## monoclinic hafnia (#14), B-on-Hf substitution (B_{Hf}), charge 0, C1 symmetry, local vibrational mode: the 2nd highest of 3
DFT (r2SCAN) results
mode kinetic energy fraction on the defect B: 0.68
normalized kinetic energy distribution (KED) weight in the mode for a neighboring O atom 1.38 Å away from the defect's B: 0.16
normalized kinetic energy distribution (KED) weight in the mode for a neighboring O atom 1.40 Å away from the defect's B: 0.12